DFT (PBE) run on HfZrAs2P2 in Pm, +2.4% uniaxial strain parallel to [100] finished: volume per atom = 18 Å3/atom